Simulation summary

crystal	space group	method	result
CsLa(SO4)2	P21/c	r2SCAN with spin–orbit coupling	magnitude of the valence-band spin splitting 0.00 meV; valence-band spin-splitting constant 0.00 eV Å; conduction band spin-splitting energy 0.00 meV; spin-splitting coefficient α_CB 0.00 eV Å
Al2Ge2O7	P2_1/c	r2SCAN with spin–orbit coupling	magnitude of the valence-band spin splitting 0.00 meV; valence-band spin-splitting constant 0.00 eV Å; conduction band spin-splitting energy 0.00 meV; spin-splitting coefficient α_CB 0.00 eV Å
stephanite (Ag5SbS4)	-	r2SCAN with spin–orbit coupling	magnitude of the valence-band spin splitting 40 meV; valence-band spin-splitting constant 0.37 eV Å; conduction band spin-splitting energy 0.00 meV; spin-splitting coefficient α_CB 0.06 eV Å
Ca3HfZr2N6	C2/m	r2SCAN with spin–orbit coupling	magnitude of the valence-band spin splitting 0.00 meV; valence-band spin-splitting constant 0.00 eV Å; conduction band spin-splitting energy 0.00 meV; spin-splitting coefficient α_CB 0.00 eV Å
RuBr3	Pmmn	r2SCAN with spin–orbit coupling	magnitude of the valence-band spin splitting 0.00 meV; valence-band spin-splitting constant 0.00 eV Å; conduction band spin-splitting energy 0.00 meV; spin-splitting coefficient α_CB 0.00 eV Å
SnF2	P-3m1	r2SCAN with spin–orbit coupling	magnitude of the valence-band spin splitting 0.00 meV; valence-band spin-splitting constant 0.00 eV Å; conduction band spin-splitting energy 0.00 meV; spin-splitting coefficient α_CB 0.00 eV Å
C8H10CdK2N2	C2/c	r2SCAN with spin–orbit coupling	magnitude of the valence-band spin splitting 0.00 meV; valence-band spin-splitting constant 0.00 eV Å; conduction band spin-splitting energy 0.00 meV; spin-splitting coefficient α_CB 0.00 eV Å
LiInSiF6	P312	r2SCAN with spin–orbit coupling	magnitude of the valence-band spin splitting 1 meV; conduction band spin-splitting energy 1 meV
RbKP3	Fmmm	r2SCAN with spin–orbit coupling	magnitude of the valence-band spin splitting 0.00 meV; valence-band spin-splitting constant 0.00 eV Å; conduction band spin-splitting energy 0.00 meV; spin-splitting coefficient α_CB 0.00 eV Å
Ba2Sr4N3I3	P-3m1	r2SCAN with spin–orbit coupling	magnitude of the valence-band spin splitting 0.00 meV; valence-band spin-splitting constant 0.00 eV Å; conduction band spin-splitting energy 0.00 meV; spin-splitting coefficient α_CB 0.00 eV Å
La3Ga3Al2SnO14	P321	r2SCAN with spin–orbit coupling	magnitude of the valence-band spin splitting 7 meV; valence-band spin-splitting constant 0.06 eV Å; conduction band spin-splitting energy 0.00 meV
LaCu3Co4O12	Im-3	r2SCAN with spin–orbit coupling	magnitude of the valence-band spin splitting 0.00 meV; valence-band spin-splitting constant 0.00 eV Å; CB split-off energy 0.031 eV; conduction band spin-splitting energy 0.00 meV; spin-splitting coefficient α_CB 0.00 eV Å
alpha-CsReO4	I41/amd	r2SCAN with spin–orbit coupling	magnitude of the valence-band spin splitting 0.00 meV; valence-band spin-splitting constant 0.00 eV Å; conduction band spin-splitting energy 0.00 meV; spin-splitting coefficient α_CB 0.00 eV Å
BiScS3	P2_1/m	r2SCAN with spin–orbit coupling	magnitude of the valence-band spin splitting 0.00 meV; valence-band spin-splitting constant 0.00 eV Å; conduction band spin-splitting energy 0.00 meV; spin-splitting coefficient α_CB 0.00 eV Å
CsCuZrBr6	C2	r2SCAN with spin–orbit coupling	magnitude of the valence-band spin splitting 2 meV; conduction band spin-splitting energy 6 meV; spin-splitting coefficient α_CB 0.05 eV Å
SnGeO3	P21/c	r2SCAN with spin–orbit coupling	magnitude of the valence-band spin splitting 0.00 meV; valence-band spin-splitting constant 0.00 eV Å; conduction band spin-splitting energy 0.00 meV; spin-splitting coefficient α_CB 0.00 eV Å
LiCuIn2S4	I-4	r2SCAN with spin–orbit coupling	magnitude of the valence-band spin splitting 0.00 meV; valence-band spin-splitting constant 0.09 eV Å; conduction band spin-splitting energy 0.00 meV
K3Ca2H7	I4/mmm	r2SCAN with spin–orbit coupling	magnitude of the valence-band spin splitting 0.00 meV; valence-band spin-splitting constant 0.00 eV Å; conduction band spin-splitting energy 0.00 meV; spin-splitting coefficient α_CB 0.00 eV Å
PbGaIO6	P312	r2SCAN with spin–orbit coupling	magnitude of the valence-band spin splitting 2 meV; conduction band spin-splitting energy 8 meV; spin-splitting coefficient α_CB 0.28 eV Å
C14H10BrNS	P-1	r2SCAN with spin–orbit coupling	magnitude of the valence-band spin splitting 0.00 meV; valence-band spin-splitting constant 0.00 eV Å; conduction band spin-splitting energy 0.00 meV; spin-splitting coefficient α_CB 0.00 eV Å
Na2CdSnSe4	I-4	r2SCAN with spin–orbit coupling	magnitude of the valence-band spin splitting 6 meV; valence-band spin-splitting constant 0.16 eV Å; conduction band spin-splitting energy 0.00 meV
Sc3AlO6	R-3	r2SCAN with spin–orbit coupling	magnitude of the valence-band spin splitting 0.00 meV; valence-band spin-splitting constant 0.00 eV Å; conduction band spin-splitting energy 0.00 meV; spin-splitting coefficient α_CB 0.00 eV Å
CsRb2CuO2	Pnnm	r2SCAN with spin–orbit coupling	magnitude of the valence-band spin splitting 0.00 meV; valence-band spin-splitting constant 0.00 eV Å; conduction band spin-splitting energy 0.00 meV; spin-splitting coefficient α_CB 0.00 eV Å
RbMgGaF6	Imma	r2SCAN with spin–orbit coupling	magnitude of the valence-band spin splitting 0.00 meV; valence-band spin-splitting constant 0.00 eV Å; conduction band spin-splitting energy 0.00 meV; spin-splitting coefficient α_CB 0.00 eV Å
RaGaSiH	P3m1	r2SCAN with spin–orbit coupling	magnitude of the valence-band spin splitting 370 meV; conduction band spin-splitting energy 9 meV
BiAlGeO5	C2/c	r2SCAN with spin–orbit coupling	magnitude of the valence-band spin splitting 0.00 meV; valence-band spin-splitting constant 0.00 eV Å; conduction band spin-splitting energy 0.00 meV; spin-splitting coefficient α_CB 0.00 eV Å
K3SnGe2Br9	P-3m1	r2SCAN with spin–orbit coupling	magnitude of the valence-band spin splitting 0.00 meV; valence-band spin-splitting constant 0.00 eV Å; CB split-off energy 0.32 eV; conduction band spin-splitting energy 0.00 meV; spin-splitting coefficient α_CB 0.00 eV Å
TiGeTe4	Cmc2_1	r2SCAN with spin–orbit coupling	magnitude of the valence-band spin splitting 31 meV; valence-band spin-splitting constant 0.73 eV Å; conduction band spin-splitting energy 5 meV
BiInGeO5	C2/c	r2SCAN with spin–orbit coupling	magnitude of the valence-band spin splitting 0.00 meV; valence-band spin-splitting constant 0.00 eV Å; conduction band spin-splitting energy 0.00 meV; spin-splitting coefficient α_CB 0.00 eV Å
Hg2VO3(PO4)	Cm	r2SCAN with spin–orbit coupling	magnitude of the valence-band spin splitting 4 meV; valence-band spin-splitting constant 0.16 eV Å; conduction band spin-splitting energy 0.00 meV
Rb3Ca2PaO6	C2/m	r2SCAN with spin–orbit coupling	magnitude of the valence-band spin splitting 0.00 meV; valence-band spin-splitting constant 0.00 eV Å; conduction band spin-splitting energy 0.00 meV; spin-splitting coefficient α_CB 0.00 eV Å
C6H7N3	P2_1/c	r2SCAN with spin–orbit coupling	magnitude of the valence-band spin splitting 0.00 meV; valence-band spin-splitting constant 0.00 eV Å; conduction band spin-splitting energy 0.00 meV; spin-splitting coefficient α_CB 0.00 eV Å